Formula	Symmetry	Functional	L* value	a* coordinate in CIELAB color space	Colour coordinate b*	CIELAB chroma C*
hexagonal Ni9Mg5P7	No. 174	DFT (r2SCAN)	70	4	4	6
rhombohedral Mo6NdS8	No. 148	DFT (r2SCAN)	72	-1	2	3
orthorhombic NbZr3C4	No. 65	DFT (r2SCAN)	70	-1	-1	1
La8Bi3Te4Se	R-3m	r2SCAN+rVV10	60	1	-6	6
hexagonal SnY3N2	No. 194	DFT (r2SCAN)	74	3	9	9
tetragonal Au3AcSi	No. 107	DFT (r2SCAN)	86	4	10	11
monoclinic RuSc4Te	No. 11	DFT (r2SCAN)	73	3	0.00	3
La2Pd5Cu2	P4/mmm	DFT (r2SCAN)	75	0.00	0.00	0.00